First-principles data

compound, symmetry, functional, remark, E_f [eV atom⁻¹]
Cd₂Zn₅S₇, R3m, MS1, doubtful: it includes the strain energy of another functional's geometry, -0.7
C8H10INO, P-1, LDA, doubtful: it includes the strain energy of another functional's geometry, -0.3
TiCoAl, P-62m, PBEsol, -, -0.5
Cu₇Si₂, P-3m1, HSE06, doubtful: it includes the strain energy of another functional's geometry, 0.0
Rb₂CaMgSb₂, Ima2, N12, doubtful: it includes the strain energy of another functional's geometry, -0.5
Mg6SnSiNF, F-43m, HSE06, -, -0.7
C₂H₁₂Al₂N₂, P2₁/c, HSE06+D3(BJ), doubtful: it includes the strain energy of another functional's geometry, -0.2
HfNiC2, P4/nmm, r2SCAN, -, -0.4
Mn₂Fe₃Pt₂Ni, Pmm2, SevenNet-l3i5 (machine-learned potential), not the ground state, -0.1
V₆SnPb, Pm-3, MS-PBEl, -, 0.0
ZrMo3Se2Te6, P3m1, MACE-MPA-0 (machine-learned potential), doubtful: it includes the strain energy of another functional's geometry, -0.5
MnTiCl6, R-3, SevenNet-l3i5 (machine-learned potential), -, -1.3
Ba5CuZn4, P4/mmm, GAM, -, 0.0
SrAu₄Sb₄, I4/m, PET-MAD-S 1.6 (machine-learned potential), -, -0.3
BiInAs₂, R3m, PET-OMat-S (machine-learned potential), doubtful: it includes the strain energy of another functional's geometry, 0.1
AuBiAs, P2₁3, PET-OMAD-S (machine-learned potential), -, 0.0
MnRu₅Ga₄, P4/mmm, MACE-MPA-0 (machine-learned potential), -, -0.3
MgY₃Al₂, P4/mmm, r2SCAN+rVV10, doubtful: it includes the strain energy of another functional's geometry, -0.4
TiPt₃S₈, P-3m1, rev-vdW-DF2, -, -0.7
In₄HgSe₃, P2/c, PBEsol, -, -0.3
SrScPt2Ga2, P-3m1, HSE06, -, -1.1
HgPbF₆, R-3, PBEsol, -, -1.7
NaBeSb, P4/nmm, HSE06, -, -0.2
LaSc₃As₄Se₄, Pm, PET-MAD-S 1.6 (machine-learned potential), -, -1.4